First-principles data

tetragonal Ca1 Mn1 S2 (P4/nmm)
functional: r2SCAN
calculated smallest direct gap: 1.33 eV

NaMgCl3 (R-3)
functional: HSE06
calculated smallest direct gap: 6.87 eV

orthorhombic Ca1 Cl3 Tl1 (Cmcm)
functional: HSE06
calculated smallest direct gap: 5.24 eV

cubic Bi1 Cl6 Cs2 Rb1 (Fm-3m)
functional: HSE06
calculated smallest direct gap: 4.94 eV